Within r2SCAN, monoclinic Al2Pd4Ti3 (space group C2/m, no. 12) is found to have a fractional change in magnetic moment per fractional change in volume of 1.39 and a bulk modulus of elasticity of 157 GPa.

Within r2SCAN, orthorhombic Pt2SiTb (space group Pnma, no. 62) is found to have a Tb-5d N(E_F) per eV per Tb atom of 0.48, a Pt-5d N(E_F) per eV per Pt atom of 0.16 and a Si-3p N(E_F) per eV per Si atom of 0.27.

Within r2SCAN shifted to the HSE06 gap, tetragonal Ir4LiSb4Ta3 (space group I-42m, no. 121) is found to have an ordinary-ray index of refraction at a wavelength of 589 nm of 4.58 and a refractive index along the c axis at 589 nm of 4.71.

monoclinic InSb2Se (space group Cm, no. 8) was studied in r2SCAN+rVV10, where its DOS-weighted average of E − E_F over occupied Sb 5p states equals -3.29 eV, its 4p orbital population per Se atom (occupied states) equals 4.5 and its DOS-weighted average of E − E_F over occupied Se 4p states equals -3.34 eV.